With DFT-r2SCAN, we obtain for interstitial O at the asymmetric 64° grain boundary (8 -9 1 12)/(3 2 -5 -18) in hcp Ru (site ranked 2 of 159 from the most stable by a learned potential, 0.8 solute atoms per nm²) a minimum O–Ru separation of 1.95 Å, a Q_Bader of solute O of -0.96 e and a Voronoi cell volume of the O solute of 12.1 Å³.